Simulation summary

At the HSE06-D3(BJ)//r²SCAN+rVV10 level, the reaction Hf(NMe2)4 → HfC8H24N4(H)* (in which the surface's O-H bond parts, with what it took from the surface in brackets; Hf(NMe2)4 = tetrakis(dimethylamido)hafnium) at a full inhibitor layer of (dimethylamino)dimethyl(3,3,3-trifluoropropyl)silane (bound by SiMe2(C2H4CF3)(NMe2) + H* → SiC5H10F3* + C2H7N; 1.7 per nm²) on amorphous HfO2 surface bearing 6.7 OH groups per nm² (1.19 nm² of surface per supercell) (remark: not checked against measurements; a product has no bond to the surface, and might desorb; one patch of a glass that a learned potential made) shows a ΔE_rxn (separated reactants → adsorbed products) of -0.25 eV.